DFT results

r2SCAN meta-GGA gives HfFeCo [Imma] a N(E_F) of 0.62 per eV per atom.

r2SCAN+rVV10 predicts that Cs2Sr2AsP [P4mm, no. 99] has a splitting of the top two valence bands of 0.01 eV.

r2SCAN+rVV10 gives PbY2I2 [P-3m1, no. 164] a size of the I NMR quadrupolar coupling C_Q of 49.9 MHz and a highest I NQR frequency of 15.0 MHz.

r2SCAN meta-GGA predicts that RbReF8 [P4/nmm, no. 129] has a V/N of 14.2 Å3/atom.